Task: estimate the GGA-PBE result for TiNbO4 (Pnc2).
Answer: average DOS within approximately ±0.4 eV of the Fermi level 0.539 states/eV per atom, degree of spin polarisation around EF 39.01 % and maximum spin magnetic moment on a single atom 0.359 Bohr magnetons

Q: What does GGA-PBEsol give for Si2CGe (P-4m2)?
A: The average DOS within approximately ±0.4 eV of the Fermi level is 0.144 states/eV per atom.

Q: What does PBE+D3(BJ) give for Bi substituting for Se (site 1 of 3) in Hf4S2Se3Te3 (P3m1) (1 in 9)?
A: The average DOS within approximately ±0.4 eV of the Fermi level is 0.292 states/eV per atom.

Q: What does PBE+D3(BJ) give for a P-for-C substitution in ordered Si1.5Ge0.5C (Imm2) (25% P substitution)?
A: The average DOS within approximately ±0.4 eV of the Fermi level is 0.149 states/eV per atom.